optB88-vdW//rev-vdW-DF2 gives the dissociation of adsorbed (CH3)3CNH2 into adsorbed (CH3)3CNH and H on Mo(321) (remark: the same calculation in rev-vdW-DF2 missed its lab check) a forward barrier E_a,fwd, referenced to the adsorbed reactant of 0.70 eV and an apparent activation energy relative to the gas-phase reactant of -0.89 eV.
r2SCAN+rVV10//rev-vdW-DF2 gives the dissociation of adsorbed POF3 into adsorbed PF3 and O on Ir(111) (remark: the same calculation in rev-vdW-DF2 missed its lab check) a forward barrier E_a,fwd, referenced to the adsorbed reactant of 0.05 eV and an apparent activation energy relative to the gas-phase reactant of -0.59 eV.
RPBE//rev-vdW-DF2 predicts that the reaction AlCpI* → AlI* + (Cp)* on Al/Sc-terminated Al3Sc(111) has a forward barrier E_a,fwd, referenced to the adsorbed reactant of 0.35 eV.
RPBE//rev-vdW-DF2 gives CH2NH* → CH2* + NH* on Si-terminated IrSi(011) (lattice parameters b < a < c) a forward barrier E_a,fwd, referenced to the adsorbed reactant of 1.69 eV and an apparent activation energy relative to the gas-phase reactant of 0.73 eV.
RPBE//rev-vdW-DF2 gives the reaction Ru(dmbd)(CO)2* → Ru(CO)2* + dmbd* on Ru(10-11) (dmbd: 2,3-dimethylbutadiene) (remark: DFT didn't follow the whole path) a forward barrier E_a,fwd, referenced to the adsorbed reactant of 1.39 eV.
optB88-vdW//rev-vdW-DF2 gives the dissociation of adsorbed CH3OH into adsorbed CH2OH and H on Rh(111) (remark: the same calculation in rev-vdW-DF2 missed its lab check) a forward barrier E_a,fwd, referenced to the adsorbed reactant of 0.79 eV and an apparent activation energy relative to the gas-phase reactant of 0.10 eV.
optB88-vdW//rev-vdW-DF2 predicts that Br atom transfer from adsorbed SiBr3I to the Si-terminated (112) surface of tetragonal MoSi2, leaving SiBr2I* (remark: the same calculation in rev-vdW-DF2 missed its lab check; an adsorbate has partly split) has a forward barrier E_a,fwd, referenced to the adsorbed reactant of 0.10 eV.
RPBE//rev-vdW-DF2 predicts that cyclo[CCCHCHCHCH](ads) → cyclo[CCCCHCHCH](ads) + H(ads) over Al-terminated RuAl (100) has a forward barrier E_a,fwd, referenced to the adsorbed reactant of 2.02 eV.
RPBE//rev-vdW-DF2 predicts that the reaction SiCl3CH3* → CH3* + SiCl3* on W(110) (remark: the path may rise further; only an estimate, as no saddle converged; further bonds break past the saddle; the reactant is unbound in this method, so this means little) has a forward barrier E_a,fwd, referenced to the adsorbed reactant of 0.13 eV.
rev-vdW-DF2 gives splitting of chemisorbed Al(CH3)3F into adsorbed Al(CH3)3 and a fluorine adatom on Al-terminated Al3Ti(110) (remark: this method missed its lab check) a forward barrier E_a,fwd, referenced to the adsorbed reactant of 0.75 eV.
r2SCAN+rVV10//rev-vdW-DF2 gives the reaction HiPr-amd* → iPr-amd* + H* on Ni/Si-terminated NiSi(111) (HiPr-amd: N,N'-diisopropylacetamidine, iPr-amd: N,N'-diisopropylacetamidinate) (remark: the same calculation in rev-vdW-DF2 missed its lab check) a forward barrier E_a,fwd, referenced to the adsorbed reactant of 0.64 eV and an apparent activation energy relative to the gas-phase reactant of -2.03 eV.
RPBE//rev-vdW-DF2 gives the dissociation of adsorbed N(CH3)2 into adsorbed CH3NCH2 and H on Mo/N-terminated β-Mo2N(001) a forward barrier E_a,fwd, referenced to the adsorbed reactant of 0.70 eV.
RPBE//rev-vdW-DF2 gives the CH2NH* → CH2* + NH* step on ruthenium/silicon-terminated CsCl-type RuSi(110) a forward barrier E_a,fwd, referenced to the adsorbed reactant of 1.48 eV and an apparent activation energy relative to the gas-phase reactant of 1.09 eV.
r2SCAN+rVV10//rev-vdW-DF2 predicts that the reaction N2* → 2 N* on Si-terminated C54-TiSi2(111) (remark: the same calculation in rev-vdW-DF2 missed its lab check) has a forward barrier E_a,fwd, referenced to the adsorbed reactant of 0.79 eV and an apparent activation energy relative to the gas-phase reactant of 0.45 eV.
optB88-vdW//rev-vdW-DF2 predicts that splitting of chemisorbed SiBr4 into adsorbed SiBr3 and a bromine adatom on Si-terminated NbSi2(10-12) (remark: the same calculation in rev-vdW-DF2 missed its lab check) has a forward barrier E_a,fwd, referenced to the adsorbed reactant of 0.32 eV and an apparent activation energy relative to the gas-phase reactant of -0.31 eV.
r2SCAN+rVV10//rev-vdW-DF2 gives the reaction CH2CHCHC* → CHCHCHC* + H* on Si-terminated TiSi(210) (axes b < c < a) (remark: the same calculation in rev-vdW-DF2 missed its lab check) a forward barrier E_a,fwd, referenced to the adsorbed reactant of 0.73 eV.
optB88-vdW//rev-vdW-DF2 predicts that the reaction SiH3OH* → SiH3* + OH* on Si-terminated tetragonal WSi2(112) (remark: the same calculation in rev-vdW-DF2 missed its lab check) has a forward barrier E_a,fwd, referenced to the adsorbed reactant of 0.43 eV and an apparent activation energy relative to the gas-phase reactant of -0.18 eV.
rev-vdW-DF2 gives Al–acac bond scission (Al(acac)(CH3)2* → Al(CH3)2* + acac*) over Al/Rh-terminated RhAl(110) (acac: acetylacetonate) (remark: this method missed its lab check; only an estimate, as no saddle converged) a forward barrier E_a,fwd, referenced to the adsorbed reactant of 1.17 eV and an apparent activation energy relative to the gas-phase reactant of -0.36 eV.
optB88-vdW//rev-vdW-DF2 predicts that isomerization of cyclic C(CC)CCHCHCH(ads) to CCHCHCHCCC(ads) over Al/Co-terminated CoAl (110) (remark: the same calculation in rev-vdW-DF2 missed its lab check) has a forward barrier E_a,fwd, referenced to the adsorbed reactant of 0.84 eV.
optB88-vdW//rev-vdW-DF2 gives the reaction Rh(C2H4)2(Cp)* → Rh(C2H4)(Cp)* + C2H4* on Si-terminated MnP-type RhSi(011) (axes b < a < c) (remark: the same calculation in rev-vdW-DF2 missed its lab check) a forward barrier E_a,fwd, referenced to the adsorbed reactant of 0.45 eV and an apparent activation energy relative to the gas-phase reactant of -0.62 eV.
r2SCAN+rVV10//rev-vdW-DF2 predicts that the reaction IrH(PF3)4* → IrH(PF3)3* + PF3* on Al/Ir-terminated IrAl(110) (remark: the same calculation in rev-vdW-DF2 missed its lab check; a lower path, on which other bonds change too, may exist) has a forward barrier E_a,fwd, referenced to the adsorbed reactant of 0.72 eV and an apparent activation energy relative to the gas-phase reactant of 0.00 eV.
optB88-vdW//rev-vdW-DF2 predicts that bond scission in SiHCl3* yielding SiHCl2* + Cl* on Si-terminated HfSi(210) (axes chosen so that b < c < a) (remark: the same calculation in rev-vdW-DF2 missed its lab check; the barrier may be too low, as DFT didn't follow the whole path; it probably has a faster way to split) has a forward barrier E_a,fwd, referenced to the adsorbed reactant of 0.05 eV and an apparent activation energy relative to the gas-phase reactant of -1.63 eV.
RPBE//rev-vdW-DF2 predicts that the cleavage of surface-bound SiO into adsorbed O and Si atoms on the Al-terminated (110) facet of γ-TiAl (remark: the saddle has no imaginary mode on a rigid slab) has a forward barrier E_a,fwd, referenced to the adsorbed reactant of 0.03 eV and an apparent activation energy relative to the gas-phase reactant of -2.25 eV.
RPBE//rev-vdW-DF2 predicts that the reaction Ni(dmap)* → Ni(CH3N(CH2)CH2CH(CH3)O)* + H* on Ni-terminated δ-Ni2Si(100) (axes b < a < c) (dmap: 1-dimethylamino-2-propoxide) (remark: the barrier may be too low, as DFT didn't follow the whole path) has a forward barrier E_a,fwd, referenced to the adsorbed reactant of 1.43 eV.